DFT results

Ru<sub>2</sub>CoMgC in P4/mmm, #123
functional: r2SCAN
EFG tensor eigenvalue V<sub>zz</sub> for Mg: -0.78 ×10²¹ V/m²
EFG asymmetry parameter η at the Mg site: 0.00
Mg quadrupolar coupling magnitude: 3.74 MHz
highest ν<sub>NQR</sub>(Mg): 1.12 MHz
EFG tensor eigenvalue V<sub>zz</sub> for Co: -2.09 ×10²¹ V/m²
EFG asymmetry parameter η at the Co site: 0.00

Ir<sub>9</sub>ZrSc<sub>2</sub> in P4/mmm, #123
functional: r2SCAN
EFG tensor eigenvalue V<sub>zz</sub> for Zr: -0.56 ×10²¹ V/m²
EFG asymmetry parameter η at the Zr site: 0.00
Zr quadrupolar coupling magnitude: 2.37 MHz
highest ν<sub>NQR</sub>(Zr): 0.710 MHz

Ru<sub>2</sub>SmBa<sub>3</sub>O<sub>9</sub> in P6<sub>3</sub>/mmc, #194
functional: r2SCAN
EFG tensor eigenvalue V<sub>zz</sub> for Ru: -9.86 ×10²¹ V/m²
EFG asymmetry parameter η at the Ru site: 0.08
Ru quadrupolar coupling magnitude: 110 MHz
highest ν<sub>NQR</sub>(Ru): 32.9 MHz

Tl<sub>2</sub>Ni<sub>3</sub>S<sub>2</sub> in R-3m, #166
functional: r2SCAN
EFG tensor eigenvalue V<sub>zz</sub> for Ni: 1.86 ×10²¹ V/m²
EFG asymmetry parameter η at the Ni site: 0.02
Ni quadrupolar coupling magnitude: 7.30 MHz
highest ν<sub>NQR</sub>(Ni): 3.65 MHz
EFG tensor eigenvalue V<sub>zz</sub> for S: -2.63 ×10²¹ V/m²
EFG asymmetry parameter η at the S site: 0.00

Sr3Ag2Sn2 in Pbcm
functional: r2SCAN
EFG tensor eigenvalue V<sub>zz</sub> for Ag: 18.3 ×10²¹ V/m²
EFG asymmetry parameter η at the Ag site: 0.13

Pd5In in Cmmm
functional: r2SCAN
EFG tensor eigenvalue V<sub>zz</sub> for In: -1.72 ×10²¹ V/m²
EFG asymmetry parameter η at the In site: 0.90
In quadrupolar coupling magnitude: 32.1 MHz
highest ν<sub>NQR</sub>(In): 4.98 MHz

LiFe5O8 in P4332
functional: r²SCAN+U
EFG tensor eigenvalue V<sub>zz</sub> for Li: 0.094 ×10²¹ V/m²
EFG asymmetry parameter η at the Li site: 0.00
Li quadrupolar coupling magnitude: 0.091 MHz
highest ν<sub>NQR</sub>(Li): 0.046 MHz

La4Bi2SbTe in P2/m
functional: r²SCAN+rVV10
EFG tensor eigenvalue V<sub>zz</sub> for Sb: 1.55 ×10²¹ V/m²
EFG asymmetry parameter η at the Sb site: 0.69
Sb quadrupolar coupling magnitude: 20.4 MHz
highest ν<sub>NQR</sub>(Sb): 5.68 MHz
EFG tensor eigenvalue V<sub>zz</sub> for Te: 1.64 ×10²¹ V/m²
EFG asymmetry parameter η at the Te site: 0.66

C<sub>32</sub>H<sub>28</sub>N<sub>2</sub>S<sub>4</sub> in P-1, #2
functional: r²SCAN+rVV10
EFG tensor eigenvalue V<sub>zz</sub> for N: -9.86 ×10²¹ V/m²
EFG asymmetry parameter η at the N site: 0.35
N quadrupolar coupling magnitude: 4.87 MHz
highest ν<sub>NQR</sub>(N): 4.08 MHz

ZnK2Rb2P2 in R-3m, #166
functional: r²SCAN+rVV10
EFG tensor eigenvalue V<sub>zz</sub> for P: 1.83 ×10²¹ V/m²
EFG asymmetry parameter η at the P site: 0.00

InNa<sub>3</sub>Cs<sub>2</sub>O<sub>4</sub> in P2<sub>1</sub>/c, #14
functional: r2SCAN
EFG tensor eigenvalue V<sub>zz</sub> for In: 5.21 ×10²¹ V/m²
EFG asymmetry parameter η at the In site: 0.22
In quadrupolar coupling magnitude: 97.3 MHz
highest ν<sub>NQR</sub>(In): 16.1 MHz

La<sub>2</sub>SrF<sub>8</sub> in Cm, #8
functional: r2SCAN
EFG tensor eigenvalue V<sub>zz</sub> for Sr: 6.13 ×10²¹ V/m²
EFG asymmetry parameter η at the Sr site: 0.10
Sr quadrupolar coupling magnitude: 45.2 MHz
highest ν<sub>NQR</sub>(Sr): 7.52 MHz
EFG tensor eigenvalue V<sub>zz</sub> for La: 13.4 ×10²¹ V/m²
EFG asymmetry parameter η at the La site: 0.20

RhRaLiF<sub>6</sub> in P312, #149
functional: r2SCAN
EFG tensor eigenvalue V<sub>zz</sub> for Li: 0.011 ×10²¹ V/m²
EFG asymmetry parameter η at the Li site: 0.00
Li quadrupolar coupling magnitude: 0.011 MHz
highest ν<sub>NQR</sub>(Li): 0.005 MHz
EFG tensor eigenvalue V<sub>zz</sub> for Ra: -33.6 ×10²¹ V/m²
EFG asymmetry parameter η at the Ra site: 0.00

Fe<sub>2</sub>TaB<sub>2</sub> in I4/mmm, #139
functional: r2SCAN
EFG tensor eigenvalue V<sub>zz</sub> for B: -0.30 ×10²¹ V/m²
EFG asymmetry parameter η at the B site: 0.00
B quadrupolar coupling magnitude: 0.291 MHz
highest ν<sub>NQR</sub>(B): 0.145 MHz

Ca2HfO4 in Pbca
functional: r2SCAN
EFG tensor eigenvalue V<sub>zz</sub> for Ca: 2.27 ×10²¹ V/m²
EFG asymmetry parameter η at the Ca site: 0.14
Ca quadrupolar coupling magnitude: 2.24 MHz
highest ν<sub>NQR</sub>(Ca): 0.479 MHz
EFG tensor eigenvalue V<sub>zz</sub> for Hf: -13.6 ×10²¹ V/m²
EFG asymmetry parameter η at the Hf site: 0.40

Pt<sub>4</sub>Ni<sub>3</sub>Nb in I4/mmm, #139
functional: r2SCAN
EFG tensor eigenvalue V<sub>zz</sub> for Nb: -4.29 ×10²¹ V/m²
EFG asymmetry parameter η at the Nb site: 0.07
Nb quadrupolar coupling magnitude: 33.2 MHz
highest ν<sub>NQR</sub>(Nb): 5.53 MHz